Computed values

r²SCAN+rVV10 run on (HI)(I₂) (P1̄), (110) surface (remark: perhaps lowered by a distortion) finished: specific surface energy = 0.17 J m-2